Simulation summary

Task: estimate the ωB97M-V without VV10//ωB97X-D3(BJ) result for gaseous GeMe2(tBu) (name: (tert-butyl)dimethylgermanium).
Answer: molecular dipole moment 0.50 D

Task: estimate the scalar-relativistic r²SCAN result for a neutral S atom interacting with a neutral Re atom in vacuum (lowest-lying state found, taken as positive with the positive pole at Re).
Answer: electric dipole moment at an internuclear distance of 0.6 Å -0.47 D, electric dipole moment at an internuclear distance of 0.7 Å 0.21 D, electric dipole moment at an internuclear distance of 0.8 Å 1.10 D, electric dipole moment at an internuclear distance of 0.9 Å 1.34 D, electric dipole moment at an internuclear distance of 1 Å 1.70 D and electric dipole moment at an internuclear distance of 1.1 Å -1.71 D

Q: What does PBE0-D3(BJ) give for gaseous AlF3(NH2Me)?
A: The dipole moment μ is 6.40 D, the energy of the highest occupied molecular orbital is -10.31 eV, the calculated HOMO–LUMO gap is 9.40 eV, the E_ZPE is 200.2 kJ mol⁻¹, the S° at T = 298 K is 369 J/(mol K) and the ω of the strongest IR band (harmonic) is 874 cm-1.

Q: What does PBE0-D3(BJ) give for gaseous Y(hfac)3 (hfac: hexafluoroacetylacetonato)?
A: The dipole moment μ is 0.00 D, the energy of the highest occupied molecular orbital is -8.32 eV, the calculated HOMO–LUMO gap is 4.93 eV, the E_ZPE is 527.9 kJ mol⁻¹, the S° at T = 298 K is 978 J/(mol K) and the ω of the strongest IR band (harmonic) is 1701 cm-1.

Task: estimate the rev-vdW-DF2 result for gaseous C12H32GeN4 (SMILES CC(C)[NH][Ge]([NH]C(C)C)([NH]C(C)C)[NH]C(C)C) (from the crystal with space group C2, 1 formula unit per primitive cell, hypothetical packing copied from the Si analogue).
Answer: molecular dipole moment 0.01 D and mean r(Ge–N) 1.842 Å

Task: estimate the ωB97M-V without VV10//ωB97X-D3(BJ) result for gaseous SiCl3(OSiH3) (name: trichloro(siloxy)silane).
Answer: molecular dipole moment 1.38 D

Task: estimate the scalar-relativistic r²SCAN result for a neutral H atom interacting with a neutral Se atom in vacuum (lowest-lying state found, taken as positive with the positive pole at Se).
Answer: electric dipole moment at an internuclear distance of 0.6 Å -0.88 D, electric dipole moment at an internuclear distance of 0.7 Å -0.90 D, electric dipole moment at an internuclear distance of 0.8 Å -0.87 D, electric dipole moment at an internuclear distance of 0.9 Å -0.81 D, electric dipole moment at an internuclear distance of 1 Å -0.75 D and electric dipole moment at an internuclear distance of 1.1 Å -0.68 D

Task: estimate the PBE0-D3(BJ) result for gaseous SiCl3(dmae) (dmae: 2-dimethylaminoethoxo).
Answer: dipole moment μ 3.63 D, energy of the highest occupied molecular orbital -6.72 eV, calculated HOMO–LUMO gap 6.37 eV, E_ZPE 397.3 kJ mol⁻¹, S° at T = 298 K 472 J/(mol K) and ω of the strongest IR band (harmonic) 592 cm-1

Task: estimate the ωB97M-V without VV10//ωB97X-D3(BJ) result for gaseous POCl (name: chlorooxophosphorus).
Answer: molecular dipole moment 1.97 D

Task: estimate the PBE0-D3(BJ) result for gaseous [GaCl]2.
Answer: dipole moment μ 0.01 D, energy of the highest occupied molecular orbital -6.90 eV, calculated HOMO–LUMO gap 5.21 eV, E_ZPE 5.6 kJ mol⁻¹, S° at T = 298 K 354 J/(mol K) and ω of the strongest IR band (harmonic) 229 cm-1

Q: What does PBE0-D3(BJ) give for gaseous Mo(NtBu)2(NH2)2?
A: The dipole moment μ is 0.89 D, the energy of the highest occupied molecular orbital is -6.22 eV, the calculated HOMO–LUMO gap is 5.74 eV, the E_ZPE is 797.5 kJ mol⁻¹, the S° at T = 298 K is 575 J/(mol K) and the ω of the strongest IR band (harmonic) is 1275 cm-1.

Task: estimate the rev-vdW-DF2 result for gaseous Ti(C13H15)(C7H7) (C13H15 has SMILES CC(C)(C)[c-]1ccc2ccccc21, C7H7 has SMILES C1=CC=C[CH-]C=C1) (from the crystal with space group P21/c, 4 formula units per primitive cell, hypothetical packing copied from the Zr analogue).
Answer: molecular dipole moment 1.84 D and mean r(Ti–C) 2.271 Å

Q: What does ωB97M-V without VV10//ωB97X-D3(BJ) give for gaseous Hf(OMe)2 (name: dimethoxohafnium)?
A: The molecular dipole moment is 1.43 D.

Task: estimate the ωB97M-V without VV10//ωB97X-D3(BJ) result for gaseous Mo(tBu)Cl5 (name: (tert-butyl)pentachloromolybdenum).
Answer: molecular dipole moment 4.79 D

Task: estimate the scalar-relativistic r²SCAN result for a neutral La atom interacting with a neutral Hf atom in vacuum (lowest-lying state found, taken as positive with the positive pole at Hf).
Answer: electric dipole moment at an internuclear distance of 0.9 Å -6.10 D, electric dipole moment at an internuclear distance of 1 Å -5.07 D, electric dipole moment at an internuclear distance of 1.1 Å -3.78 D, electric dipole moment at an internuclear distance of 1.2 Å -1.48 D, electric dipole moment at an internuclear distance of 1.3 Å -1.18 D and electric dipole moment at an internuclear distance of 1.4 Å -1.56 D

Task: estimate the PBE0-D3(BJ) result for gaseous Rh(acac)(cod) (acac: acetylacetonate, cod: 1,5-cyclooctadiene).
Answer: permanent dipole moment 0.66 D, HOMO level -5.79 eV, calculated HOMO-LUMO gap 4.77 eV, ZPVE 779.6 kJ mol⁻¹ and standard-state entropy at 298 K 527 J/(mol K)

Task: estimate the ωB97M-V without VV10//ωB97X-D3(BJ) result for gaseous Si(O)HBr (name: bromohydridooxosilicon).
Answer: molecular dipole moment 3.52 D

Task: estimate the ωB97X-D3(BJ) result for gaseous Cu(CH3C(O)CHC(CH2)O)(acac) (acac: acetylacetonate).
Answer: molecular dipole moment 0.50 D

Task: estimate the PBE0-D3(BJ) result for gaseous TaCl5(CO).
Answer: dipole moment μ 1.34 D, energy of the highest occupied molecular orbital -8.77 eV, calculated HOMO–LUMO gap 5.09 eV, E_ZPE 37.2 kJ mol⁻¹, S° at T = 298 K 452 J/(mol K) and ω of the strongest IR band (harmonic) 352 cm-1

Q: What does PBE0-D3(BJ) give for gaseous WCl5(SH)?
A: The dipole moment μ is 1.48 D, the energy of the highest occupied molecular orbital is -8.22 eV, the calculated HOMO–LUMO gap is 3.28 eV, the E_ZPE is 44.1 kJ mol⁻¹, the S° at T = 298 K is 447 J/(mol K) and the ω of the strongest IR band (harmonic) is 369 cm-1.

Task: estimate the ωB97M-V without VV10//ωB97X-D3(BJ) result for gaseous Et2O (name: diethyl ether).
Answer: molecular dipole moment 1.10 D and mean static electronic polarizability volume α′ 8.86 Å³

Q: What does scalar-relativistic r²SCAN give for a neutral Ti atom interacting with a neutral Ta atom in vacuum (lowest-lying state found, taken as positive with the positive pole at Ta)?
A: The electric dipole moment at an internuclear distance of 0.3 Å is 1.97 D, the electric dipole moment at an internuclear distance of 0.35 Å is 2.33 D, the electric dipole moment at an internuclear distance of 0.4 Å is 1.65 D, the electric dipole moment at an internuclear distance of 0.45 Å is 0.39 D, the electric dipole moment at an internuclear distance of 0.5 Å is -1.06 D and the electric dipole moment at an internuclear distance of 0.6 Å is -2.06 D.

Q: What does PBE0-D3(BJ) give for gaseous Ge(EtCp)2?
A: The dipole moment μ is 0.13 D, the energy of the highest occupied molecular orbital is -5.95 eV, the calculated HOMO–LUMO gap is 5.55 eV, the E_ZPE is 733.0 kJ mol⁻¹, the S° at T = 298 K is 529 J/(mol K) and the ω of the strongest IR band (harmonic) is 804 cm-1.

Task: estimate the scalar-relativistic r²SCAN result for a neutral Zn atom interacting with a neutral Xe atom in vacuum (lowest-lying state found, taken as positive with the positive pole at Xe).
Answer: electric dipole moment at an internuclear distance of 0.3 Å -1.71 D, electric dipole moment at an internuclear distance of 0.35 Å -1.23 D, electric dipole moment at an internuclear distance of 0.4 Å -0.41 D, electric dipole moment at an internuclear distance of 0.45 Å -0.54 D, electric dipole moment at an internuclear distance of 0.5 Å -0.62 D and electric dipole moment at an internuclear distance of 0.6 Å -3.37 D